PBEsol predicts that a (10-11) film of Mn3Sn2 (about 9 Å thick, with Pb for the outermost Sn) (remark: doubtful) has a WF of 4.4 eV.

HSE06 gives the trigonal Zn4Pd2Pt3(11-20) surface in P-3m1 (film 4.3 angstroms in thickness) a WF of 4.8 eV.

HSE06 gives the tetragonal Ir2BaBAs(100) surface in I4mm (film 7.9 angstroms in thickness) a WF of 3.8 eV.

r2SCAN predicts that the monoclinic Pd7MgSb2As2(100) surface in C2/m (film 8.1 angstroms in thickness) has a WF of 4.5 eV.

HSEsol predicts that the rhombohedral AgPt(10-11) surface in R-3m (film 4.8 angstroms in thickness) has a WF of 5.2 eV.

HSE06 predicts that the tetragonal Zn2NiSc3(101) surface in P4/mmm (film 12.3 angstroms in thickness) has a WF of 3.1 eV.

HSE06 predicts that the (100) surface of Ti5AlSn2 in I4/mcm (10.5 Å film) has a WF of 4.4 eV.

r2SCAN gives the monoclinic AlCu3Pt4(100) surface in C2/m (film 9.9 angstroms in thickness) a WF of 5.0 eV.